{"compound": "ordered Mg₀.₅Zn₀.₅Se", "space_group": "#115", "system": "K at an interstitial site (Kᵢ), alloy with an ordered atomic arrangement", "method": "G0W0@r2SCAN + r2SCAN+rVV10 relaxation energies", "remark": "the carriers may be the host's own; a lower state may be missing; the host's gap may be too narrow; not converged with the cell's size; not checked against measurements", "(1+/0) level relative to the valence band maximum [eV]": 3.06}
{"compound": "extra Ag atom in organosilicate glass (SiCOH) with one methyl group to each Si", "system": "averaged over cells with only the lowest-energy site of each counted", "method": "PBEsol on r2SCAN geometries", "remark": "not checked against measurements; the glass is a bond-switching model; charge or spin leaves the guest in some cells; inside a band", "(2+/1+) level relative to the valence band maximum [eV]": -1.11}
{"compound": "β-Si3N4", "space_group": "P63/m", "system": "C on Si's site next to Ti on Si's site, net spin 0 μB at charge -2 and 1 μB at charge -3, in a metastable form at charge -3", "method": "r2SCAN", "remark": "the spin is unsure; this method missed its lab check", "(2−/3−) level relative to the valence band maximum [eV]": 4.56, "(2−/3−) level's depth below the conduction band minimum [eV]": 0.43}
{"compound": "CuAu-I ordered InGaAs2", "space_group": "P-4m2", "system": "Fe on Ga's site, an ordered alloy, in its lowest form at each charge", "method": "HSE06", "remark": "not checked against measurements", "acceptor ionization energy (0/1−) [eV]": 0.21, "pressure coefficient of the (0/-1) charge transition level with respect to the valence band edge [meV/GPa]": 9, "d(E_C − E_T)/dp, 0/-1 level [meV/GPa]": 95}
{"compound": "ordered Mg₀.₁₂₅Zn₀.₈₇₅Se", "space_group": "#216", "system": "Gd dopant on a Mg site (Gd_Mg), alloy with an ordered atomic arrangement", "method": "r2SCAN with HSE06 band edges + a hydrogenic model with r2SCAN's band mass", "remark": "the host's gap may be too narrow; this method missed its lab check; 4f levels left out", "(1+/0) level relative to the valence band maximum [eV]": 2.47, "donor ionization energy (1+/0) [eV]": 0.02}
{"compound": "InGaZnO₄", "space_group": "#10", "system": "Zn-N pair (Zn_Ga–N_O), cation-ordered structure, O site coordinated by 2 Ga + 2 Zn, average distance 1.99 Å, total magnetic moment 2 μB for q = +2 and 1 μB for q = +1, metastable configuration for q = +1", "method": "r2SCAN", "remark": "one charge is never the lowest (negative U); this method missed its lab check", "(2+/1+) level relative to the valence band maximum [eV]": 0.93, "(2+/1+) level's depth below the conduction band minimum [eV]": 0.86}
{"compound": "Si₂CN₄", "space_group": "#41", "system": "Sc dopant on a C site (Sc_C)", "method": "G0W0@r2SCAN + r2SCAN relaxation energies", "remark": "less sure for a partly filled d or f shell; the carriers may be the host's own; a charge may not be stable; the host's gap may be too narrow; not converged with the cell's size; not checked against measurements", "(1−/2−) level relative to the valence band maximum [eV]": 5.46}
{"compound": "Al₇BN₈", "space_group": "#8", "system": "Re dopant on an Al site (Re_Al), chemically ordered alloy, 4b site, 4 N neighbors, mean bond length 1.90 Å", "method": "G0W0@r2SCAN + r2SCAN relaxation energies", "remark": "spin-orbit coupling matters here, and is left out; less sure for a partly filled d or f shell; an unsure finite-size correction; the host's gap may be too narrow; not converged with the cell's size; not checked against measurements", "(4+/3+) level relative to the valence band maximum [eV]": 0.81}
{"compound": "single interstitial Ag atom in a-Zr₂Al₂O₇", "system": "averaged over cells with only the lowest-energy site of each counted", "method": "HSE06 on r2SCAN geometries", "remark": "not checked against measurements; a learned potential made the glass; charge or spin leaves the guest in some cells", "(1+/1−) level relative to the valence band maximum [eV]": 4.20}
{"compound": "an extra W atom in hydrogenated amorphous silicon carbonitride (SiCN:H) with 39% H", "system": "mean over cells' lowest sites", "method": "DD-PBE0 on r2SCAN geometries", "remark": "not checked against measurements; the glass is a bond-switching model; this method may prefer other sites", "(3+/2+) level relative to the valence band maximum [eV]": 0.52}
{"compound": "luzonite Ga₀.₇₅Al₀.₂₅As", "system": "P dopant on a Ga site (P_Ga), alloy with an ordered atomic arrangement", "method": "G0W0@r2SCAN + r2SCAN relaxation energies", "remark": "not converged with the cell's size; not checked against measurements", "(2+/1+) level relative to the valence band maximum [eV]": 0.77, "(1+/0) level relative to the valence band maximum [eV]": 1.08}
{"compound": "ZrSiO₄", "space_group": "#141", "system": "Ir dopant on a Si site (Ir_Si)", "method": "DD-RSH-CAM", "remark": "spin-orbit coupling matters here, and is left out; less sure for a partly filled d or f shell", "(3+/2+) level relative to the valence band maximum [eV]": 1.06, "(3+/2+) level's depth below the conduction band minimum [eV]": 6.94, "(2+/1+) level relative to the valence band maximum [eV]": 1.99, "(2+/1+) level's depth below the conduction band minimum [eV]": 6.01, "(1+/0) level relative to the valence band maximum [eV]": 2.93, "donor ionization energy (1+/0) [eV]": 5.07}
{"compound": "alpha-Al₂O₃", "space_group": "#167", "system": "Pt dopant on an Al site (Pt_Al), lowest-energy configuration for each charge state", "method": "HSE06", "remark": "not checked against measurements", "(1+/0) level relative to the valence band maximum [eV]": 4.11, "pressure coefficient of the (+1/0) charge transition level with respect to the valence band edge [meV/GPa]": 15, "d(E_C − E_T)/dp, +1/0 level [meV/GPa]": 36}
{"compound": "4H-SiC", "system": "C-C pair (C_Si–C_Si), lowest-energy configuration for each charge state", "method": "HSE06", "remark": "not checked against measurements", "(2+/1+) level relative to the valence band maximum [eV]": 0.16, "pressure coefficient of the (+2/+1) charge transition level with respect to the valence band edge [meV/GPa]": -4, "d(E_C − E_T)/dp, +2/+1 level [meV/GPa]": 6}
{"compound": "wurtzite AlN", "space_group": "P63mc", "system": "Zr on Al's site next to interstitial N, in its lowest form at each charge", "method": "HSE06", "remark": "not checked against measurements", "(0/2−) level relative to the valence band maximum [eV]": 4.36, "pressure coefficient of the (0/-2) charge transition level with respect to the valence band edge [meV/GPa]": 1, "d(E_C − E_T)/dp, 0/-2 level [meV/GPa]": 43}
{"compound": "ferroelectric LiTaO3", "space_group": "R3c", "system": "Ge on Ta's site", "method": "r2SCAN with HSE06 band edges", "remark": "a charge may not be stable; the host's gap is unsure; this method missed its lab check", "(1−/3−) level relative to the valence band maximum [eV]": 5.07, "(1−/3−) level's depth below the conduction band minimum [eV]": 0.37}